{"compound": "N on O's site in amorphous InGaZnO4 of low density (5.53 g/cm³)", "system": "at an O site originally bonded to Ga at 1.87 Å, In at 2.11 Å, In at 2.24 Å, In at 2.42 Å", "method": "HISS", "remark": "a learned potential made the glass; not checked against measurements, and a related check on crystals missed; a single hole may be bound too weakly; one site in one model; includes a lasting rearrangement of the glass", "Ec − ε(1+/0) [eV]": 0.80, "ε(1+/0) − Ev [eV]": 2.50}